According to r2SCAN, a (0001)-oriented Al3Zr5 surface (No. 193) (top layer half a plane of Zr, then Zr3Al3) has an outward displacement of the outermost Zr atoms relative to the slab centre of -0.01 Å. At the r2SCAN level, a (01-12)-oriented Rh4FeGe2 surface (No. 166) (top layer half a plane of Fe, then 2 Rh) shows an outward displacement of the outermost Fe atoms relative to the slab centre of -0.08 Å. At the r2SCAN level, a (110)-oriented Ag2Y surface (No. 139) (top layer Ag2Y, then Ag2Y) shows an outward displacement of the outermost Y atoms relative to the slab centre of 0.10 Å and an outward displacement of the outermost Ag atoms relative to the slab centre of -0.12 Å. At the r2SCAN+U level, a (01-12)-oriented PtNiF6 surface (No. 148) (top layer half a plane of F, then 2 F and NiPt) shows an outward displacement of the outermost F atoms relative to the slab centre of 0.00 Å. At the r2SCAN+rVV10 level, a (11-20)-oriented Cd2TeSe surface (No. 160) (top layer Cd2TeSe, then Cd2TeSe) shows an outward displacement of the outermost Te atoms relative to the slab centre of 0.44 Å and an outward displacement of the outermost Se atoms relative to the slab centre of -0.04 Å. According to r2SCAN, a (10-10)-oriented Y10Ge3Sb3 surface (No. 189) (top layer GeSb, then 2 Y) has an outward displacement of the outermost Ge atoms relative to the slab centre of -0.15 Å and an outward displacement of the outermost Sb atoms relative to the slab centre of 0.11 Å. At the r2SCAN level, the (110) surface of FeCr2Se4 (C2/m) (ending in Se over Cr) shows an outward displacement of the outermost Se atoms relative to the slab centre of 0.00 Å. According to r2SCAN, a (101)-oriented Ti2O9P2 surface (No. 2) (top layer O, then O, P, 2 O, OP and 2 O) has an outward displacement of the outermost O atoms relative to the slab centre of 0.02 Å. At the r2SCAN+rVV10 level, the (103) surface of Ba7Bi3O2 (I4/mmm) (ending in half a plane of Bi over Ba) shows an outward displacement of the outermost Bi atoms relative to the slab centre of -0.39 Å. According to r2SCAN, a (102)-oriented ZnBaAsF surface (No. 129) (top layer ZnF, then BaAs) has an outward displacement of the outermost F atoms relative to the slab centre of 0.00 Å and an outward displacement of the outermost Zn atoms relative to the slab centre of -0.37 Å. According to r2SCAN+rVV10, the (10-1) surface of KCeGeSe4 (P21) (ending in Ce over Se) has an outward displacement of the outermost Ce atoms relative to the slab centre of -0.42 Å. At the r2SCAN level, a (001)-oriented GaZnCo2 surface (No. 139) (top layer half a plane of Co, then ZnGa) shows an outward displacement of the outermost Co atoms relative to the slab centre of -0.15 Å. At the r2SCAN level, a (101)-oriented Mg4YSr3 surface (No. 123) (top layer half a plane of Y, then Mg) shows an outward displacement of the outermost Y atoms relative to the slab centre of -0.44 Å. According to r2SCAN, a (211)-oriented A15 trimolybdenum silicide surface (top layer Mo, then MoSi) has an outward displacement of the outermost Mo atoms relative to the slab centre of -0.22 Å. According to r2SCAN+U, a (11-20)-oriented cerous formate surface (No. 160) (top layer O, then H, C and O) has an outward displacement of the outermost O atoms relative to the slab centre of -0.81 Å. At the r2SCAN level, a (10-10)-oriented TlPdLa surface (No. 189) (top layer half a plane of TlPdLa, then Tl) shows an outward displacement of the outermost Pd atoms relative to the slab centre of -0.40 Å, an outward displacement of the outermost Tl atoms relative to the slab centre of 0.18 Å and an outward displacement of the outermost La atoms relative to the slab centre of -0.30 Å.